Relaxed structures from a DFT study of the reaction Si-O + HF → Si-F + H-O of one molecule with one Si-O bond in amorphous Y2Si2O7

They can include metastable forms, forms that only their symmetry keeps from distorting, and reference structures, such as a clean host or a free molecule. Many lattices were held, and may come from another functional. Learned potentials proposed many of the starting structures, and made any amorphous part.

A cell of the film with the gas or its products, at a minimum along the reaction's path (1 F, 1 H, 70 O, 20 Si and 20 Y atoms), relaxed in r2SCAN+rVV10:
112
Lattice="11.143 0.1058 -0.0613 0.1051 11.2073 -0.0547 -0.059 -0.0543 11.3881" pbc="T T T"
O 6.767 6.314 -0.029
O 10.969 0.216 0.113
O 3.47 1.456 0.143
Y 4.867 4.746 0.118
Si 10.229 7.099 0.065
H 4.386 0.399 0.246
F 5.179 10.854 0.239
O 10.379 5.54 0.458
O 7.729 1.225 0.797
O 8.151 3.894 0.939
Y 2.353 8.126 0.907
O 1.129 2.171 1.143
O 2.131 5.845 1.056
O 5.669 2.885 1.21
O 9.949 8.139 1.302
O 6.105 8.461 1.263
Si 7.255 2.655 1.424
Y 9.346 10.908 1.389
Si 2.739 2.017 1.454
Si 6.561 6.872 1.483
Y 10.272 3.668 1.73
O 3.182 3.591 1.798
O 5.426 5.9 2.095
O 3.73 9.387 2.155
Si 2.28 4.896 2.356
O 7.91 6.882 2.409
Si 5.329 9.371 2.413
O 9.655 1.672 2.599
O 3.086 1.073 2.712
Si 9.08 7.969 2.684
O 0.845 4.357 2.86
O 8.528 9.459 2.948
O 1.327 8.256 2.959
O 5.976 10.761 2.951
O 7.256 2.833 3.132
O 0.262 10.917 3.092
Y 5.16 1.675 3.313
O 2.989 5.602 3.578
O 5.568 8.383 3.749
Y 2.272 10.297 3.723
Si 10.454 0.981 3.824
O 9.452 4.326 3.775
O 10.111 7.434 3.809
Si 8.038 3.767 4.319
Y 4.951 5.417 4.297
Si 0.474 7.832 4.269
O 0.29 2.028 4.572
O 4.368 3.16 4.647
Y 7.552 10.376 4.755
O 9.475 0.283 4.928
O 7.022 4.855 4.943
Y 0.264 4.546 4.963
O 6.209 1.166 5.244
O 1.054 6.609 5.203
Si 4.984 8.491 5.29
O 3.398 8.857 5.303
O 0.602 9.083 5.348
O 2.37 0.502 5.399
O 8.366 2.682 5.505
Si 1.371 1.663 5.801
O 2.05 3.192 5.948
O 5.223 7.015 5.866
O 8.813 8.992 5.893
O 5.81 9.679 6
Si 3.754 3.272 6.162
Si 7.197 1.91 6.302
O 4.272 4.737 6.58
Y 2.023 7.92 6.746
Y 10.472 10.56 6.745
O 10.456 4.059 6.785
O 9.938 6.657 6.883
O 0.413 1.241 7.026
O 3.979 2.094 7.241
Si 8.956 7.988 7.151
O 7.574 0.659 7.255
O 6.526 3.087 7.272
Y 6.282 5.601 7.311
Y 5.329 11.144 7.581
Si 9.85 5.246 7.703
O 7.556 7.505 7.764
O 8.32 5.001 8.139
O 1.259 9.631 8.118
O 9.835 8.88 8.171
O 2.467 6.441 8.444
Y 10.379 2.405 8.53
O 3.598 8.671 8.538
O 9.852 0.308 8.833
O 3.431 11.16 8.755
Si 6.597 2.881 8.916
O 5.301 6.775 8.91
O 6.476 10.059 9.035
O 10.683 4.984 9.104
Si 2.576 9.865 9.098
Si 3.775 7.141 9.172
O 5.705 1.595 9.325
O 8.147 2.601 9.342
Y 3.304 2.073 9.43
O 6.145 4.238 9.652
Y 7.745 0.348 9.826
O 1.108 1.718 9.804
Y 7.089 8.192 9.849
Y 10.821 9.736 9.911
O 3.128 4.091 10.236
Y 1.473 5.444 10.254
O 9.002 7.081 10.348
Y 8.479 4.823 10.407
O 2.049 9.617 10.596
O 3.499 6.982 10.759
O 0.43 7.508 10.897
O 8.722 9.873 10.864
O 10.24 2.733 10.959
Si 0.288 1.537 11.196

A cell of the film with the gas or its products, at a minimum along the reaction's path (1 F, 1 H, 70 O, 20 Si and 20 Y atoms), relaxed in r2SCAN+rVV10:
112
Lattice="11.143 0.1058 -0.0613 0.1051 11.2073 -0.0547 -0.059 -0.0543 11.3881" pbc="T T T"
O 6.785 6.192 0.044
O 11.055 0.253 0.07
O 3.463 1.68 0.128
Si 10.154 7.128 0.081
Y 4.873 4.362 0.184
O 10.227 5.588 0.566
O 7.753 1.031 0.827
H 6.62 10.388 0.829
Y 2.414 8.106 0.89
O 8.151 3.727 0.966
O 2.013 5.824 0.957
O 6.221 9.506 0.963
O 1.095 2.271 1.146
O 5.712 2.596 1.264
O 9.796 8.171 1.302
Y 9.503 10.851 1.377
Si 2.71 2.09 1.452
Si 7.31 2.467 1.498
F 5.181 7.436 1.484
Si 6.496 6.438 1.599
Y 10.306 3.714 1.759
O 3.187 3.656 1.858
O 3.725 9.535 2.095
Si 2.277 5.007 2.321
O 5.762 5.185 2.255
Si 5.319 9.599 2.378
O 7.719 7.018 2.482
O 9.651 1.701 2.561
O 3.012 1.133 2.704
Si 8.968 8.032 2.703
O 1.267 8.314 2.868
O 0.894 4.458 2.956
O 8.494 9.546 2.974
O 0.241 10.968 3.074
O 5.866 10.966 3.066
O 7.271 2.726 3.194
O 3.124 5.911 3.309
Y 5.062 1.794 3.376
O 5.66 8.558 3.645
Y 2.264 10.36 3.674
Si 10.435 1.037 3.811
O 9.394 4.338 3.779
O 10.051 7.477 3.781
Si 0.442 7.864 4.187
Si 8 3.733 4.339
Y 4.888 5.372 4.339
O 0.262 2.099 4.552
O 4.202 3.249 4.684
Y 7.529 10.487 4.763
O 9.478 0.334 4.921
Y 0.139 4.614 5.01
O 6.98 4.81 4.983
O 1.053 6.635 5.102
Si 5.031 8.55 5.181
O 3.437 8.89 5.178
O 6.126 1.259 5.322
O 0.609 9.104 5.277
O 2.348 0.576 5.356
O 8.359 2.691 5.558
O 5.282 7.067 5.747
Si 1.343 1.724 5.784
O 8.8 9.048 5.885
O 1.976 3.264 6.019
O 5.818 9.707 5.985
Si 3.679 3.341 6.232
Si 7.163 1.953 6.351
O 4.253 4.802 6.61
Y 2.072 7.953 6.632
Y 10.508 10.559 6.697
O 10.394 4.065 6.835
O 9.871 6.626 6.812
O 0.394 1.256 6.995
Si 8.96 8.013 7.119
O 7.551 0.667 7.262
O 3.951 2.146 7.265
O 6.516 3.131 7.327
Y 6.318 5.643 7.259
Y 5.355 11.128 7.608
Si 9.807 5.275 7.745
O 7.561 7.553 7.756
O 1.308 9.63 8.036
O 9.926 8.842 8.113
O 8.284 5.035 8.206
O 2.493 6.455 8.294
O 3.651 8.674 8.437
Y 10.378 2.411 8.504
O 3.446 11.153 8.731
O 9.885 0.294 8.775
O 5.322 6.758 8.892
Si 6.607 2.85 8.955
Si 2.611 9.839 9.033
O 10.68 5.055 9.12
Si 3.782 7.134 9.076
O 6.477 10.042 9.108
O 5.728 1.55 9.33
O 8.173 2.57 9.327
Y 3.272 2.053 9.431
Y 7.837 0.312 9.771
O 1.089 1.782 9.78
O 6.17 4.153 9.775
Y 7.061 8.138 9.877
Y 10.891 9.733 9.861
O 3.151 4.122 10.162
Y 1.531 5.505 10.159
O 8.954 7.058 10.331
Y 8.475 4.761 10.468
O 2.08 9.576 10.525
O 3.382 7.02 10.628
O 8.844 9.872 10.818
O 0.366 7.541 10.95
O 10.228 2.779 10.954
Si 0.293 1.605 11.185

A cell of the film after the reaction (1 F, 1 H, 70 O, 20 Si and 20 Y atoms), relaxed in r2SCAN+rVV10:
112
Lattice="11.143 0.1058 -0.0613 0.1051 11.2073 -0.0547 -0.059 -0.0543 11.3881" pbc="T T T"
O 6.909 6.277 0.018
O 11.038 0.232 0.075
O 3.533 1.948 0.105
Si 10.155 7.126 0.077
Y 4.766 4.17 0.205
O 10.205 5.587 0.572
O 7.752 0.989 0.836
O 2.021 5.801 0.93
Y 2.433 8.094 0.888
H 6.627 10.444 0.86
O 8.142 3.692 0.984
O 6.244 9.551 0.976
O 1.1 2.25 1.142
O 5.72 2.513 1.34
O 9.739 8.153 1.296
F 5.21 7.456 1.426
Y 9.496 10.803 1.375
Si 2.713 2.129 1.452
Si 7.325 2.422 1.536
Si 6.5 6.431 1.548
Y 10.299 3.714 1.765
O 3.148 3.671 1.95
O 3.734 9.529 2.084
O 5.726 5.174 2.158
Si 2.251 5.049 2.337
Si 5.327 9.591 2.379
O 9.638 1.686 2.539
O 7.687 6.981 2.517
O 3.044 1.091 2.621
Si 8.938 7.999 2.714
O 1.253 8.32 2.847
O 0.858 4.521 2.967
O 8.485 9.52 2.994
O 5.861 10.941 3.117
O 0.239 10.971 3.066
O 7.277 2.685 3.23
O 3.114 5.981 3.286
Y 5.052 1.766 3.418
O 5.646 8.521 3.625
Y 2.265 10.362 3.651
Si 10.428 1.04 3.795
O 9.374 4.324 3.783
O 10.052 7.457 3.775
Si 0.439 7.873 4.174
Y 4.891 5.396 4.285
Si 7.987 3.718 4.355
O 0.239 2.121 4.527
O 4.187 3.283 4.654
Y 7.546 10.499 4.774
O 9.482 0.347 4.921
Y 0.09 4.662 5.022
O 6.96 4.807 4.966
O 1.058 6.656 5.099
Si 5.038 8.556 5.165
O 3.449 8.927 5.167
O 2.35 0.631 5.29
O 0.618 9.12 5.255
O 6.098 1.26 5.369
O 8.332 2.696 5.594
Si 1.335 1.761 5.747
O 5.27 7.071 5.731
O 8.826 9.055 5.878
O 1.949 3.311 5.977
O 5.842 9.695 5.976
Si 3.652 3.388 6.197
Si 7.133 1.967 6.389
O 4.239 4.842 6.571
Y 2.093 7.968 6.614
Y 10.539 10.56 6.683
O 10.361 4.045 6.834
O 9.863 6.594 6.786
O 0.419 1.275 6.98
Si 8.985 8.007 7.101
O 3.906 2.19 7.229
Y 6.31 5.662 7.233
O 7.534 0.681 7.294
O 6.488 3.155 7.359
Y 5.371 11.094 7.624
Si 9.787 5.259 7.748
O 7.581 7.565 7.738
O 1.331 9.646 8.021
O 9.986 8.815 8.078
O 8.263 5.043 8.22
O 2.502 6.492 8.27
O 3.679 8.697 8.428
Y 10.376 2.403 8.503
O 3.458 11.169 8.742
O 9.888 0.284 8.759
O 5.335 6.762 8.878
Si 6.59 2.855 8.985
Si 2.625 9.848 9.029
O 10.681 5.032 9.109
Si 3.799 7.149 9.062
O 6.492 10.036 9.115
O 5.701 1.551 9.326
O 8.162 2.569 9.333
Y 3.226 2.081 9.351
Y 7.841 0.31 9.772
O 1.081 1.734 9.789
Y 10.901 9.72 9.848
O 6.161 4.127 9.857
Y 7.116 8.13 9.876
O 3.119 4.155 10.057
Y 1.528 5.538 10.124
O 9.028 7.061 10.262
Y 8.459 4.758 10.482
O 2.086 9.587 10.518
O 3.375 7.046 10.606
O 8.851 9.849 10.793
O 10.224 2.767 10.958
O 0.379 7.556 10.991
Si 0.276 1.584 11.191

A cell of the film with the gas or its products, at a minimum along the reaction's path (1 F, 1 H, 70 O, 20 Si and 20 Y atoms), relaxed in r2SCAN+rVV10:
112
Lattice="11.143 0.1058 -0.0613 0.1051 11.2073 -0.0547 -0.059 -0.0543 11.3881" pbc="T T T"
Si 10.196 7.14 0.031
O 10.987 0.257 0.055
Y 4.813 4.795 0.128
O 3.473 1.546 0.165
O 10.286 5.605 0.517
O 7.652 1.212 0.761
O 8.182 3.829 0.921
Y 2.379 8.134 0.863
O 2.138 5.868 1.038
O 1.108 2.221 1.146
O 6.079 8.766 1.128
O 9.864 8.228 1.224
O 5.678 2.999 1.327
Si 6.357 7.158 1.313
Y 9.338 10.975 1.301
Si 2.727 2.058 1.457
Si 7.254 2.635 1.463
Y 10.282 3.688 1.725
O 3.171 3.638 1.828
O 5.106 6.347 1.914
O 3.715 9.511 2.084
O 7.748 7.104 2.326
Si 2.274 4.95 2.368
Si 5.3 9.531 2.383
O 9.687 1.687 2.541
Si 9.034 8.117 2.616
O 3.027 1.133 2.746
H 7.566 5.914 2.719
F 7.001 5.025 2.821
O 0.824 4.435 2.858
O 1.303 8.262 2.886
O 8.486 9.591 2.89
O 5.946 10.921 2.87
O 0.26 10.915 3.04
O 7.317 2.652 3.189
Y 5.102 1.76 3.327
O 3.005 5.623 3.6
O 10.036 7.508 3.717
O 5.621 8.55 3.677
Y 2.253 10.326 3.689
Si 10.466 0.987 3.774
O 9.416 4.307 3.812
Y 5.02 5.409 4.166
Si 0.428 7.852 4.187
Si 8.013 3.701 4.364
O 0.317 2.022 4.527
O 4.359 3.235 4.662
Y 7.53 10.462 4.732
O 9.489 0.298 4.88
Y 0.248 4.526 4.965
O 0.969 6.617 5.12
O 7.003 4.706 5.163
Si 5.011 8.51 5.218
O 3.413 8.817 5.229
O 6.137 1.201 5.308
O 0.593 9.096 5.273
O 2.385 0.495 5.402
O 8.388 2.615 5.553
O 5.336 7.012 5.679
Si 1.39 1.672 5.776
O 8.821 9.027 5.8
O 2.041 3.212 5.923
O 5.798 9.697 5.977
Si 3.74 3.345 6.178
Si 7.169 1.927 6.346
O 4.24 4.818 6.576
Y 2.002 7.903 6.656
Y 10.477 10.593 6.696
O 10.435 4.105 6.8
O 9.953 6.706 6.883
O 0.411 1.268 6.989
Si 8.943 8.03 7.066
Y 6.295 5.584 7.218
O 7.544 0.642 7.261
O 3.968 2.162 7.252
O 6.518 3.102 7.327
Y 5.282 11.191 7.526
O 7.525 7.527 7.615
Si 9.841 5.3 7.719
O 1.227 9.61 8.044
O 9.73 8.953 8.134
O 8.313 5.061 8.166
O 2.444 6.452 8.369
O 3.58 8.677 8.438
Y 10.402 2.442 8.505
O 3.383 11.173 8.679
O 9.875 0.344 8.776
O 5.293 6.793 8.813
Si 6.595 2.901 8.967
Si 2.554 9.86 9.014
O 6.395 10.087 9.038
O 10.686 5.032 9.112
Si 3.766 7.149 9.08
O 5.712 1.599 9.337
O 8.161 2.619 9.332
Y 3.335 2.056 9.5
Y 7.76 0.353 9.718
O 6.167 4.238 9.749
Y 7.11 8.193 9.679
O 1.118 1.771 9.782
Y 10.82 9.765 9.861
O 3.145 4.133 10.202
Y 1.495 5.478 10.212
O 9.002 7.096 10.282
Y 8.484 4.818 10.418
O 2.047 9.601 10.516
O 3.475 7 10.667
O 8.739 9.916 10.783
O 10.258 2.788 10.936
O 0.418 7.526 10.899
Si 0.305 1.59 11.176
O 6.654 6.415 11.297

A cell of the film with the gas or its products, at a minimum along the reaction's path (1 F, 1 H, 70 O, 20 Si and 20 Y atoms), relaxed in r2SCAN+rVV10:
112
Lattice="11.143 0.1058 -0.0613 0.1051 11.2073 -0.0547 -0.059 -0.0543 11.3881" pbc="T T T"
Y 4.711 4.82 0.039
O 6.762 6.32 0.033
Si 10.213 7.129 0.039
O 10.998 0.215 0.103
O 3.454 1.496 0.142
O 10.25 5.598 0.533
O 7.661 1.254 0.78
O 2.012 5.741 0.945
Y 2.639 7.971 0.932
O 8.18 3.895 0.955
O 1.111 2.188 1.166
O 5.647 2.991 1.19
O 9.914 8.234 1.232
O 4.589 6.799 1.339
O 6.336 8.632 1.307
Y 9.335 10.99 1.337
Si 2.737 2.029 1.437
Si 7.217 2.701 1.407
Si 6.212 6.949 1.42
Y 10.295 3.685 1.71
O 3.175 3.603 1.8
O 3.851 9.514 2.093
Si 2.254 4.903 2.304
Si 5.421 9.433 2.443
F 6.183 5.531 2.465
O 7.917 7.007 2.478
O 9.615 1.721 2.612
O 3.069 1.113 2.724
Si 9.152 8.122 2.655
O 0.848 4.389 2.914
H 8.116 6.137 2.885
O 1.4 8.285 2.882
O 8.58 9.575 2.954
O 6.04 10.838 2.953
O 7.213 2.859 3.13
O 0.246 10.974 3.064
Y 5.137 1.721 3.292
O 3.056 5.698 3.416
Y 2.28 10.364 3.627
O 9.351 4.446 3.734
O 10.162 7.483 3.73
O 5.639 8.401 3.74
Si 10.439 1.021 3.818
Si 0.541 7.86 4.184
Si 7.985 3.787 4.313
Y 4.861 5.375 4.406
O 0.253 2.091 4.568
O 4.306 3.163 4.652
Y 7.584 10.446 4.784
O 9.495 0.32 4.947
Y 0.189 4.598 4.981
O 6.987 4.872 4.988
O 1.09 6.624 5.117
O 6.184 1.212 5.246
O 3.429 8.934 5.2
Si 4.998 8.525 5.265
O 0.621 9.108 5.265
O 2.314 0.524 5.359
O 8.355 2.704 5.482
Si 1.339 1.697 5.786
O 5.153 7.045 5.872
O 8.839 9.01 5.868
O 2.026 3.218 5.973
O 5.835 9.694 5.992
Si 3.725 3.25 6.186
Si 7.188 1.941 6.299
O 4.285 4.715 6.576
Y 2.045 7.991 6.642
Y 10.515 10.576 6.741
O 10.404 4.065 6.794
O 9.92 6.652 6.852
O 0.399 1.27 7.02
Si 8.968 8.011 7.133
O 7.573 0.666 7.225
O 3.978 2.066 7.238
O 6.533 3.11 7.277
Y 6.298 5.619 7.305
Y 5.32 11.168 7.561
Si 9.81 5.26 7.711
O 7.553 7.55 7.736
O 1.259 9.639 8.094
O 8.282 5.046 8.154
O 2.474 6.394 8.159
O 9.854 8.888 8.156
O 3.59 8.65 8.402
Y 10.392 2.423 8.546
O 3.443 11.127 8.722
O 9.866 0.318 8.808
Si 6.593 2.906 8.924
O 5.294 6.776 8.884
Si 3.732 7.091 8.965
O 10.637 4.995 9.108
Si 2.595 9.827 9.065
O 6.43 10.086 9.082
O 5.726 1.598 9.307
O 8.15 2.636 9.338
Y 3.32 2.014 9.488
O 6.125 4.26 9.653
Y 7.782 0.369 9.753
O 1.107 1.714 9.8
Y 7.104 8.217 9.838
Y 10.871 9.721 9.919
O 3.095 4.088 10.112
Y 1.468 5.492 10.115
O 8.983 7.105 10.316
Y 8.419 4.867 10.442
O 3.279 6.884 10.485
O 2.118 9.539 10.564
O 8.731 9.918 10.821
O 0.41 7.489 10.854
O 10.244 2.725 10.969
Si 0.308 1.544 11.201

A cell of the film after the reaction (1 F, 1 H, 70 O, 20 Si and 20 Y atoms), relaxed in r2SCAN+rVV10:
112
Lattice="11.143 0.1058 -0.0613 0.1051 11.2073 -0.0547 -0.059 -0.0543 11.3881" pbc="T T T"
O 3.471 1.638 0.009
Y 4.69 4.666 0.011
O 10.951 0.221 0.08
Si 10.047 7.094 0.178
O 10.362 5.51 0.361
O 7.624 1.198 0.739
O 8.137 3.826 0.781
Y 2.335 8.154 0.877
O 2.052 5.886 1.014
O 1.107 2.179 1.085
O 5.619 2.908 1.159
Si 2.741 2.062 1.34
Si 7.199 2.661 1.329
Si 6.388 6.723 1.294
Y 9.304 10.967 1.308
O 6.237 8.366 1.36
O 9.492 7.907 1.469
O 3.128 3.646 1.725
Y 10.236 3.652 1.657
O 3.8 9.484 1.9
O 5.183 5.897 1.954
F 7.734 6.146 1.957
Si 2.21 4.918 2.295
Si 5.311 9.265 2.423
O 3.112 1.109 2.592
O 9.633 1.667 2.568
O 0.774 4.379 2.789
O 6.009 10.632 2.947
O 7.24 2.872 3.032
Si 9.095 8.125 3.039
O 1.482 8.319 2.969
O 8.844 9.717 3.048
O 0.352 11.004 3.099
Y 5.161 1.659 3.233
O 2.877 5.589 3.559
Y 2.345 10.398 3.649
O 9.419 4.393 3.681
O 5.169 8.243 3.703
Si 10.474 1.028 3.803
O 10.328 7.442 3.831
O 7.771 7.642 3.86
Si 7.998 3.834 4.199
Y 4.847 5.508 4.232
H 7.694 6.716 4.177
Si 0.657 7.878 4.287
O 0.273 2.13 4.52
O 4.388 3.184 4.548
O 7.009 5.003 4.752
Y 7.64 10.425 4.784
Y 0.245 4.65 4.895
O 9.547 0.385 4.977
O 6.199 1.171 5.144
O 1.198 6.663 5.249
O 2.397 0.625 5.284
Si 4.922 8.522 5.302
O 0.689 9.145 5.334
O 8.285 2.772 5.408
O 3.394 9.045 5.444
Si 1.372 1.753 5.721
O 2.055 3.274 5.872
O 5.127 7.045 5.886
O 5.886 9.657 5.91
O 8.932 9.11 5.955
Si 3.757 3.283 6.061
Si 7.157 1.947 6.207
O 4.27 4.748 6.488
O 10.425 4.038 6.695
O 9.875 6.604 6.713
Y 10.583 10.572 6.71
Y 2.039 7.994 6.8
O 0.475 1.291 6.978
O 3.976 2.098 7.135
Si 9.022 7.991 7.116
O 7.527 0.687 7.158
O 6.481 3.111 7.174
Y 6.216 5.618 7.261
Y 5.296 11.15 7.492
Si 9.786 5.223 7.588
O 7.591 7.55 7.707
O 8.254 5.009 8.034
O 10.017 8.73 8.15
O 1.279 9.718 8.113
Y 10.38 2.396 8.46
O 2.38 6.51 8.478
O 3.591 8.702 8.562
O 9.821 0.291 8.739
O 3.455 11.185 8.727
Si 6.552 2.87 8.813
O 5.238 6.795 8.812
O 10.594 5.003 9.011
O 6.418 10.069 9.01
Si 2.585 9.916 9.1
O 5.697 1.562 9.212
O 8.112 2.614 9.239
Si 3.73 7.159 9.172
Y 3.249 2.1 9.341
O 6.037 4.204 9.54
Y 7.747 0.347 9.704
O 1.078 1.647 9.728
Y 7.037 8.167 9.755
Y 10.825 9.734 9.887
O 2.934 4.147 10.112
Y 1.313 5.503 10.247
Y 8.435 4.81 10.3
O 8.879 7.05 10.391
O 2.03 9.625 10.576
O 3.498 7 10.758
O 8.72 9.878 10.792
O 10.232 2.717 10.869
Si 0.285 1.531 11.137
O 6.459 6.234 11.143
O 0.234 7.651 11.125
